Task: estimate the r2SCAN+D3(BJ) result for a neutral Sn-site vacancy in Ca₆Sn₂O (space group Fm3̄m, No. 225) (36-atom supercell, referenced to the pure elements) (remark: doubtful).
Answer: E_f 4.27 eV

Task: estimate the HSE06 result for a substitutional Cl impurity at the O site in Ba₂UNiO₆ (space group Fm3̄m, No. 225) (1/18 substitution) (remark: doubtful).
Answer: computed largest energy gap near the Fermi level 2.253 eV

Q: What does r2SCAN+SOC give for a substitutional La impurity at the Ti site in C15 TiCo₂ (1/8 substitution)?
A: The energy of substitution is 1.89 eV.

Task: estimate the mBEEF result for K2AgNiBr6 (space group R-3).
Answer: net magnetic moment μ 0.10 Bohr magnetons per atom

Q: What does PBEsol give for ScHf₂Zn₉ (space group C2/m, No. 12)?
A: The mean density of states in a window of roughly ±0.4 eV centred on E_F is 0.626 states/eV per atom, the arithmetic mean of the Voigt and Reuss shear moduli is 58.25 GPa, the polycrystalline Young's modulus (Hill) is 148.8 GPa, the Voigt-Reuss-Hill Poisson ratio ν_VRH is 0.278, the polycrystalline P-wave velocity is 4.630 km/s and the polycrystalline transverse sound velocity is 2.570 km/s.

Task: estimate the GAM result for Ti₃As (space group I4̄, No. 82).
Answer: mean density of states in a window of roughly ±0.4 eV centred on E_F 0.900 states/eV per atom

Task: estimate the MS0 result for a substitutional Cr impurity at the Y site in M-YTaO₄ (1/4 substitution).
Answer: net spin magnetic moment per cell 3 μ_B and largest on-site spin moment 2.818 μ_B

Q: What does LDA give for neutral Co on the Ti site in TiCoSi (space group P4/nmm, No. 129) (24-atom supercell, referenced to the pure elements) (remark: doubtful: it includes the strain energy of another functional's geometry)?
A: The E_f is 2.31 eV.

Task: estimate the r2SCAN+SOC result for a substitutional Sn impurity at the Si site (next to 2 Fe and 7 Zr) in Zr₃Fe₂Si₃ (space group Cmcm, No. 63) (1/18 substitution).
Answer: mean density of states in a window of roughly ±0.4 eV centred on E_F 0.753 states/eV per atom

Q: What does PBEsol give for CsLaTe2 (space group R-3m)?
A: The elastic-constant Debye temperature T_D is 158.1 K.

Q: What does LDA give for a substitutional Ga impurity at the Al site in H₆AlO₄I (space group C2/c, No. 15) (1/4 substitution) (remark: doubtful: it includes the strain energy of another functional's geometry)?
A: The energy of substitution is 3.35 eV.

Q: What does LDA give for a neutral Sn vacancy in SnGe3 (space group Cmcm) (32-atom cell, Ge-rich) (remark: doubtful: it includes the strain energy of another functional's geometry)?
A: The E_f is 2.74 eV.